{"compound": "Mg5Ag4Al", "space_group": "P4/mmm", "method": "DFT (r2SCAN)", "mean atomic volume [Å^3/atom]": 18.2}
{"compound": "InGaBi2", "space_group": "I-42d", "method": "r²SCAN+rVV10", "mean atomic volume [Å^3/atom]": 34.5}
{"compound": "V3Ru4Ge", "space_group": "Pmmm", "method": "DFT (r2SCAN)", "L*": 81, "color coordinate a*": 1, "b* coordinate in CIELAB colour space": -1, "CIELAB chroma": 1}
{"compound": "ZrTi4Rh", "space_group": "C2/m", "method": "DFT (r2SCAN)", "intraband plasma frequency [eV]": 3.10, "RMS Fermi velocity [×10⁵ m/s]": 2.75, "ρλ [×10⁻¹⁶ Ω m²]": 15.4, "smallest principal plasma frequency [eV]": 2.27, "ωp,max [eV]": 3.68, "ρλ product along the best axis [×10⁻¹⁶ Ω m²]": 11.7}
{"compound": "TiFeNiPt", "space_group": "Pmmm", "method": "DFT (r2SCAN)", "Ti 3d electron count per atom (filled states)": 2.9, "occupied Ti 3d band centre relative to EF [eV]": -2.74, "Fe 3d electron count per atom (filled states)": 6.7, "occupied Fe 3d band centre relative to EF [eV]": -2.88, "Ni 3d electron count per atom (filled states)": 8.8, "occupied Ni 3d band centre relative to EF [eV]": -2.27}
{"compound": "Cs4CuO2", "space_group": "C2/m", "method": "r²SCAN+rVV10", "Cs 5p electron count per atom (filled states)": 5.9, "occupied Cs 5p band centre relative to EF [eV]": -10.37, "Cu 3d electron count per atom (filled states)": 9.5, "occupied Cu 3d band centre relative to EF [eV]": -2.83, "O 2p electron count per atom (filled states)": 5.3, "occupied O 2p band centre relative to EF [eV]": -3.23}
{"compound": "CaIn2Te4", "space_group": "Cccm", "method": "r²SCAN+rVV10", "ΔE(VB1–VB2) [eV]": 0.00}
{"compound": "TaW5", "space_group": "C2/m", "method": "DFT (r2SCAN)", "formation energy from the elements [eV per atom]": -0.08}
{"compound": "V2Fe2Co", "space_group": "Cmc21", "method": "DFT (r2SCAN)", "calculated Eg [eV]": 0.00}
{"compound": "Pt2AgAu", "space_group": "C2/m", "method": "DFT (r2SCAN)", "intraband plasma frequency [eV]": 6.99, "RMS Fermi velocity [×10⁵ m/s]": 8.34, "ρλ [×10⁻¹⁶ Ω m²]": 8.94, "smallest principal plasma frequency [eV]": 6.14, "ωp,max [eV]": 7.68, "ρλ product along the best axis [×10⁻¹⁶ Ω m²]": 7.40}
{"compound": "Mn6O5F7", "space_group": "P1", "method": "r²SCAN+U", "Mn–O nearest-neighbor distance [angstrom]": 1.84, "Mn–F nearest-neighbor distance [angstrom]": 1.96}
{"compound": "K3CaNi2F9", "space_group": "P-3m1", "method": "r²SCAN+U", "formation energy relative to the convex hull [meV per atom]": 18, "density ρ [g/cc]": 3.47}
{"compound": "Mn3In4Cl10", "space_group": "I4/mmm", "method": "r²SCAN+U+rVV10", "chlorine 3p band centre (filled states only, valence band top at zero) [eV]": -2.62}
{"compound": "Zr2Rh2Au", "space_group": "P4/mbm", "method": "DFT (r2SCAN)", "EFG Vzz (Zr) [×10²¹ V/m²]": 4.96, "electric field gradient asymmetry η at the zirconium nucleus": 0.19, "magnitude of e²qQ/h at the Zr site [MHz]": 21.1, "max. NQR freq. (Zr) [MHz]": 6.29, "EFG Vzz (Rh) [×10²¹ V/m²]": 10.3, "electric field gradient asymmetry η at the rhodium nucleus": 0.68}
{"compound": "C12H14AgF6N6P", "space_group": "C2/c", "method": "r²SCAN + spin-orbit coupling", "valence-band spin splitting [meV]": 0.00, "linear-in-k valence-band spin-splitting parameter [eV Å]": 0.00, "conduction-band spin splitting [meV]": 0.00, "CB spin-splitting coefficient α [eV Å]": 0.00}
{"compound": "RbSrAs", "space_group": "P4/nmm", "method": "hybrid DFT (HSE06)", "calculated Eg [eV]": 1.54}
{"compound": "β-V2O5", "space_group": "P21/m", "method": "r²SCAN+rVV10", "electron effective mass along the b axis [m0]": 0.55, "electron mass parallel to the a-axis [m0]": 1.4}
{"compound": "HfVAl2", "space_group": "P4/mmm", "method": "DFT (r2SCAN)", "net magnetic moment μ [μ_B/atom]": 0.00}
{"compound": "LiCrSnCl6", "space_group": "P-31c", "method": "r²SCAN+U", "paramagnetic Curie–Weiss temperature [K]": -7.1}
{"compound": "Sc2BiSb", "space_group": "P63/mmc", "method": "r²SCAN+rVV10", "remark": "metallic, and in good metals electrons carry most of the heat", "ratio of bulk modulus to shear modulus": 1.70, "longitudinal sound velocity [km/s]": 4.30, "shear-wave speed cs [km/s]": 2.47, "vm [km/s]": 2.74, "Debye temperature θD [K]": 275, "minimum lattice contribution to the thermal conductivity [W/m-K]": 0.58}
{"compound": "CuMnIO6", "space_group": "P42nm", "method": "DFT (r2SCAN)", "net magnetic moment μ [μ_B/atom]": 0.00}
{"compound": "Ti4Ni2N", "space_group": "Fd-3m", "method": "DFT (r2SCAN)", "EFG Vzz (Ni) [×10²¹ V/m²]": 0.88, "electric field gradient asymmetry η at the nickel nucleus": 0.00, "magnitude of e²qQ/h at the Ni site [MHz]": 3.47, "max. NQR freq. (Ni) [MHz]": 1.73, "EFG Vzz (N) [×10²¹ V/m²]": 0.33, "electric field gradient asymmetry η at the nitrogen nucleus": 0.00}
{"compound": "AuCdSb", "space_group": "F-43m", "method": "DFT (r2SCAN)", "real part of the dielectric function at 633 nm": 10, "ε2 at 633 nm": 19}
{"compound": "FeCo5", "space_group": "P4/mmm", "method": "DFT (r2SCAN)", "absorption cross section per unit volume of a small sphere in water from 400 to 700 nm [μm²/μm³]": 14, "absorption cross section per unit volume of a small sphere in water from 700 to 1350 nm [μm²/μm³]": 4.5}